Computed values

We ran DFT (r2SCAN) on the (0001) alpha-yttrium trialuminide surface (6.8 Å thick) and found that its work function is 3.7 eV.